Calculated properties

Formula	Symmetry	System	Method	Remark	Result
monoclinic HfO2	P21/c	nitrogen–nitrogen defect pair (N_O–N_O), on the O site with 3 Hf neighbours at a mean 2.08 Å and the O site with 3 Hf neighbours at a mean 2.08 Å, net spin 2 μB at charge +2 and 1 μB at charge +1	r2SCAN + one-dimensional multiphonon theory with HSE06 coupling	the spin is unsure; the host also self-traps holes; such values missed their lab check badly, and real capture can be far faster	direct multiphonon capture cross-section at 300 K (hole capture at charge +1) 7e-19 cm²
β-Ga2O3	C2/m	Au on Ga's site, on the Ga site with 6 O neighbours at a mean 2.00 Å, net spin 1 μB at charge -1 and 0 μB at charge -2	HSE06 + one-dimensional multiphonon theory	it has rearranged away from the named sites; a lower electronic state was found; one vibration describes it poorly; such values missed their lab check badly, and real capture can be far faster	direct multiphonon capture cross-section at 300 K (electron capture at charge -1) 1.9e-24 cm²; direct multiphonon capture cross-section at 450 K (electron capture at charge -1) 5.8e-22 cm²; direct multiphonon capture coefficient at 300 K (electron capture at charge -1) 4.2e-17 cm³/s
4H-SiC	-	silicon vacancy defect paired with silicon-site vanadium, on the hexagonal site of Si and the quasi-cubic site of Si, net spin 2 μB at charge -1 and 1 μB at charge -2	HISS + one-dimensional multiphonon theory with HSE06 coupling	the spin is unsure; a lower electronic state was found; from an extrapolated curve; such values missed their lab check badly, and real capture can be far faster	direct multiphonon capture cross-section at 300 K (electron capture at charge -1) 4.5e-19 cm²
β-Si3N4	-	silicon-site carbon (C_Si), net spin 1 μB at charge -1 and 0 μB at charge -2	HSE06 + one-dimensional multiphonon theory	one charge is never the lowest (negative U); from an extrapolated curve; other routes probably dominate; such values missed their lab check badly, and real capture can be far faster	direct multiphonon capture cross-section at 300 K (hole capture at charge -2) 7.8e-19 cm²; direct multiphonon capture cross-section at 150 K (hole capture at charge -2) 1e-18 cm²; direct multiphonon capture cross-section at 450 K (hole capture at charge -2) 1.2e-18 cm²; direct multiphonon capture coefficient at 300 K (hole capture at charge -2) 9.1e-12 cm³/s; activation energy of the capture cross-section near 300 K (hole capture at charge -2) 0.01 eV